Simulation summary

DFT (r2SCAN) predicts that Te substituting for P in Y6SbP2S3 (space group C2/m) (12.5% Te) has a density of states within about 0.4 eV of the Fermi energy of 0.329 states/eV per atom.
HSE03 predicts that WCo$_{2}$Al (space group P4/mmm, No. 123) has a density of states within about 0.4 eV of the Fermi energy of 0.255 states/eV per atom.
DFT (LDA) gives AlB2-type titanium diboride a density of states within about 0.4 eV of the Fermi energy of 0.140 states/eV per atom.
DFT (r2SCAN) gives nickel replacing iron in FeIr$_{3}$ (space group Pm$\bar{3}$m, No. 221) (on 1 of 8 sublattice sites) a density of states within about 0.4 eV of the Fermi energy of 0.946 states/eV per atom, a spin polarization around the Fermi energy of 15.11 %, a M$_{tot}$ per cell of 27.53 μB and a maximum local spin moment of 3.281 μB.
optB88-vdW gives a neutral gallium monovacancy (site 1 of 4) in ordered MgGa$_{4.5}$Al$_{0.5}$ (space group P4/mmm, No. 123) (simulation box of 24 atoms) a density of states within about 0.4 eV of the Fermi energy of 0.392 states/eV per atom.
DFT (LDA) gives Ag12In2Sn (space group I4/m) a density of states within about 0.4 eV of the Fermi energy of 0.267 states/eV per atom.
DFT (LDA) predicts that tantalum replacing zirconium in Zr$_{2}$N$_{2}$Te (space group P$\bar{3}$m1, No. 164) (on 1 of 12 sublattice sites) has a density of states within about 0.4 eV of the Fermi energy of 0.155 states/eV per atom.
DFT (PBEsol) gives phosphorus replacing selenium (4-fold site) in Chevrel-phase Mo$_{6}$BiSe$_{8}$ (on 1 of 16 sublattice sites) a density of states within about 0.4 eV of the Fermi energy of 0.462 states/eV per atom.
MS0 predicts that calcium replacing magnesium in MgIrNiGa (space group F$\bar{4}$3m, No. 216) (12.5% Ca doping) has a density of states within about 0.4 eV of the Fermi energy of 0.412 states/eV per atom.
DFT (r2SCAN) predicts that MgVPd$_{14}$ (space group P4/mmm, No. 123) has a density of states within about 0.4 eV of the Fermi energy of 1.124 states/eV per atom, a spin polarization around the Fermi energy of 20.31 % and a maximum local spin moment of 1.692 μB.
DFT (r2SCAN) gives CaLa$_{2}$BSn (space group C2/m, No. 12) a density of states within about 0.4 eV of the Fermi energy of 0.548 states/eV per atom.
hybrid DFT (HSE06) predicts that Mg$_{2}$Ir$_{5}$B$_{2}$Ge (space group P4/mbm, No. 127) has a density of states within about 0.4 eV of the Fermi energy of 0.110 states/eV per atom.
DFT (r2SCAN) predicts that Ti$_{3}$C$_{2}$O (space group C2/m, No. 12) has a density of states within about 0.4 eV of the Fermi energy of 0.332 states/eV per atom.
WC gives ordered Mo$_{0.5}$W$_{0.5}$Rh$_{2}$ (space group P$\bar{1}$, No. 2) a density of states within about 0.4 eV of the Fermi energy of 0.763 states/eV per atom.
DFT (r2SCAN) gives a neutral nickel monovacancy (site 4 of 4) in Co$_{3}$Ni$_{7}$ (space group C2/m, No. 12) (simulation box of 30 atoms) a density of states within about 0.4 eV of the Fermi energy of 0.977 states/eV per atom, a spin polarization around the Fermi energy of -70.89 %, a M$_{tot}$ per cell of 31.97 μB and a maximum local spin moment of 2.103 μB.
DFT (r2SCAN) predicts that tin replacing arsenic in La$_{2}$Ir$_{4}$AsP$_{3}$ (space group P$\bar{4}$m2, No. 115) (on 1 of 4 sublattice sites) has a density of states within about 0.4 eV of the Fermi energy of 0.459 states/eV per atom.